Crystal, Space group, System, Theory, Remark, Result
substitutional H on an O site in amorphous indium antimony oxide (In/Sb = 5/1), -, -, r2SCAN, a learned potential made the glass; not checked against measurements, "standard deviation over sites of the reaction energy per H for filling the vacancy from H2 gas, charge state 0 empty and +1 filled, Fermi level at the CBM 0.21 eV; standard deviation over sites of the reaction energy per H for filling the vacancy from H2 gas, charge state +2 empty and +1 filled, Fermi level at the CBM 0.57 eV"
α-Al2O3, "R-3c, no. 167", "niobium substituting for aluminum, charge 0, spin 1, about C3 symmetry, nucleus: Nb with 6 O at 2.04 to 2.13 Å, part of the defect and with the most spin", PBEsol on HSE06 geometries, not checked against measurements, nuclear quadrupole coupling constant for niobium-93 -126 MHz
"aqueous Si(SiH3)3–Br + F⁻ reaction (Si–Br scission, cluster model of Si after halogen etching)", -, "etchant 1 mol dm⁻³, 1 additional explicit solvent water, associative mechanism", DLPNO-CCSD(T)/CBS//B3LYP-D4 plus ωB97M-V/SMD solvation, "this method missed its lab check; rough, as its top isn't a saddle; with so few waters the barrier may be far off", "largest free energy barrier at 25 °C measured from the reactants or any preceding minimum 27.9 kJ/mol; log₁₀(k_TST/s⁻¹) per bond (25 °C, [etchant] = 1 M) 7.9"
amorphous oxide of In and Zn in the atomic ratio 5:1, -, "O atom (of a hydroxyl; neighbours In at 2.16 Å (which has 6 O), In at 2.25 Å (5 O); H at 0.981 Å; 0.98 Å from the defect) at interstitial H (charge +1; as a hydroxyl; nearest metals In at 2.6 Å, In at 2.6 Å, In at 2.6 Å, In at 2.8 Å and In at 3.4 Å), broadening width 1 eV, energies corrected to reproduce the experimental peak in ZnO", r²SCAN with half a core hole, not checked against measurements; a learned potential made the glass, absolute height of the 1st of 3 peaks in the oxygen K-edge absorption spectrum 0.76 Mb; maximum cross-section σ_max of O K-edge absorption peak 2 of 3 1.30 Mb; photoabsorption cross-section σ at the 3rd of 3 O K-edge peaks 0.49 Mb
clean copper (100) surface, -, "reaction N2H4 → NHNH2* + H* (dissociative adsorption), A = 1.01 nm² per surface cell", transition-state theory on rev-vdW-DF2//r²SCAN+rVV10, r2SCAN+rVV10 missed its lab check on barriers, "base-10 logarithm of the rate constant (s⁻¹) at 400 °C, with the adsorbed state as the initial state 6.4"
amorphous oxide of Ga and Zn in the atomic ratio 1:1, -, "O atom (bonded to 1 Ga and 2 Zn; 3.68 Å from the defect) at interstitial H (charge +1; as a hydroxyl; nearest metals Zn at 2.4 Å, Ga at 2.4 Å, Zn at 2.4 Å, Ga at 2.6 Å and Zn at 3.0 Å)", r2SCAN, "not checked against measurements; a learned potential made the glass; without the cell's charged background, about 0.2 eV higher per unit of positive charge; with the core hole its sign may differ", "O 1s binding energy shift without final-state effects, relative to the O average in the defect-free film 0.17 eV; initial-state O 1s core-level binding energy shift relative to the same atom in the defect-free structure 0.19 eV"
cubic AlAs, -, "vacant aluminum site neighboring lanthanum substituting for aluminum, ground-state configuration along the migration path", HSE06, not checked against measurements, "relaxation volume for q = -3, EF at the VBM 9.9 Å^3; relaxation volume in charge state -3 with the Fermi level at the conduction band minimum 20.2 Å^3"
adsorbed Sb 3-mer on clean rutile-type TiO2(110), -, unreacted with the surface, PBEsol, the same calculation in r2SCAN+rVV10 missed its lab check; depends on the slab's thickness, energy difference between heaped or upright and flat-lying structures (former minus latter) 1.03 eV